{"compound": "Y5AgTe4", "space_group": "I4/m", "system": "(101) surface, ending in half a plane of Y over Te and Y", "method": "r²SCAN+rVV10", "surface energy [J/m2]": 1.03}